Computed values

Formula & Functional & Energy relative to the starting structure [eV] \\
\hline
(001) surface of Si after adding 1 O, 1 Si and 1 H (structure ID 53465f) & PBEsol & -0.33 \\
GaN: GaN with 3 N removed, in charge state +2, structure 43e512 & PBEsol & -0.25 \\
SiC: 4H-SiC with 3 Si added and 2 C removed, structure 995971 & PBEsol & 0.33 \\
HfO2: monoclinic HfO2 with 1 Al and 1 N added, and 1 Hf and 2 O removed, in charge state −2, structure 78f0c5 & PBEsol & -0.33 \\
In2O3: In2O3 with 2 F and 1 H added, in charge state −1, structure 82a1b3 & PBEsol & -0.33 \\
TiN: the TiN(001) surface with 2 Al added and 1 N removed, structure 3495b5 & PBEsol & -0.04 \\
Al2O3: the α-Al2O3(0001) surface with 2 Cl and 2 H added, structure 010bfa & PBEsol & 0.65 \\
SiO2: α-quartz with 3 C added, structure efc17c & PBEsol & 0.52 \\
Ge: germanium with 1 O, 2 P and 1 H added, and 2 Ge removed, in charge state +1, structure 04f213 & PBEsol & 0.00 \\
Cu: the Cu(111) surface with 2 Cu and 1 Si added, structure 8effdd & PBEsol & 0.05 \\
MoS2: monolayer MoS2 with 1 C added and 2 S removed, structure 16dea4 & PBEsol & 1.36 \\
MgO: MgO with 1 C, 1 O and 3 H added, and 1 Mg removed, in charge state +1, structure fbb2d2 & PBEsol & 0.55 \\